compound; case; functional; remark; calculated gap between the highest occupied and lowest unoccupied levels of the thin slab at the TS, including surface states [eV]
α-cristobalite SiO2(101) with 4.9 single silanols per nm²; "etch step (*O)SiF3 + ClF3(g) → *OClF2 + SiF4(g) (ClF3 breaking the last Si-O back bond; once the site has reacted with 2 HF), 1.63 nm² cell"; HSE06-D3(BJ)//r2SCAN+rVV10; the saddle covers only a later part of the step; 4.40